Zn3BeS4 (P-43m) / r²SCAN / hull distance 20 meV/atom / cohesive energy 3.53 eV per atom / D_calc 3.80 g cm⁻³
SrNiTeO6 (P312) / r2SCAN+U / largest squared electromechanical coupling factor for thickness-shear vibration 2.2 % / highest e_31,f under substrate clamping 0.54 C/m² / energy-harvesting figure of merit FOM_max 2.9 GPa
Sr3Ta2MoO9 (P-3m1) / r2SCAN+U (remark: has imaginary modes) / phonon ω_min (imaginary modes negative) -128 cm-1
TeSe (P1), electrons / r2SCAN with spin–orbit coupling (remark: The undoped crystal's own electrons and holes change the coefficient by 10 μV/K or more up to 10¹⁸ per cm³ at 600 K and up to 10¹⁹ at 900 K, and the second set's often at heavier doping and lower temperature too. Those values hang on the gap, and on giving electrons and holes the same relaxation time. r2SCAN usually makes a gap too narrow. HSE06 gives these bands a gap of 0.86 eV) / Seebeck coefficient at 300 K and a carrier concentration of 1e+18 cm⁻³ -313 μV K⁻¹ / Seebeck coefficient at 300 K and a carrier concentration of 1e+19 cm⁻³ -148 μV K⁻¹ / Seebeck coefficient at 300 K and a carrier concentration of 1e+20 cm⁻³ -74 μV K⁻¹ / Seebeck coefficient at 300 K and a carrier concentration of 1e+21 cm⁻³ -52 μV K⁻¹